Formula; Symmetry; Theory; Result
Mg8VO9; P-3m1; HSE06; theoretical VBM–CBM gap 3.16 eV
BrF; P212121; r²SCAN+rVV10; net spin moment 0.00 μ_B/atom